First-principles data

With GGA-PBEsol, we obtain for In4BAs2Sb3 in No. 8 a density of 5.804 g/cc, a mean nearest-neighbour distance of 2.483 Å, an a-axis lattice constant of 14.16 Å, a lattice parameter b of 4.286 Å, a c lattice constant of 10.60 Å and a conventional-cell β of 118.8 degrees.
With TPSS, we obtain for Si4C in No. 12 a D(E) averaged from about 0.2 eV below to about 0.2 eV above E_F of 0.079 states/eV per atom.